{"compound": "Fe7Y4Ge6", "space_group": "Im-3m, no. 229", "method": "r²SCAN", "first-neighbor distance r(Fe–Ge) [Å]": 2.53, "first-neighbor distance r(Y–Fe) [Å]": 2.95}
{"compound": "Al3PtSr3Ge2", "space_group": "P-62m, no. 189", "method": "r²SCAN", "first-neighbor distance r(Pt–Al) [Å]": 2.77, "first-neighbor distance r(Al–Ge) [Å]": 2.91, "first-neighbor distance r(Sr–Pt) [Å]": 3.09}